DFT results

HSE run on cubic Mo₄GaS₈ finished: spin moment per Mo atom = 0.18 Bohr magnetons